Cu2CdSiS4 in Pmn21 (-0.75% uniaxial strain along [010]) was studied in SevenNet-0 (machine-learned potential), where its strain energy equals 0.199 meV per atom and its uniaxial stress σ (positive in tension) equals -0.438 GPa.